Simulation summary

At the GGA-PBEsol level, tetragonal Ba2O6PbTi [P4/mmm] shows a direction-averaged hole mass mh (harmonic mean) of 1.180 m_e, a Voigt–Reuss–Hill shear modulus of 87.60 GPa, a Hill-averaged Young's modulus of 219.3 GPa, a single-crystal elastic constant C11 of 268.4 GPa and a single-crystal elastic constant C12 of 93.21 GPa. At the GGA-PBE level, rocksalt MgO shows a direction-averaged hole mass mh (harmonic mean) of 0.863 m_e. At the PBE+D3(BJ) level, LiAlS2 [R3m] (remark: doubtful) shows a direction-averaged hole mass mh (harmonic mean) of 0.857 m_e. At the GGA-PBEsol level, monoclinic Ge4SSe2Te [Pm] shows a direction-averaged hole mass mh (harmonic mean) of 0.487 m_e.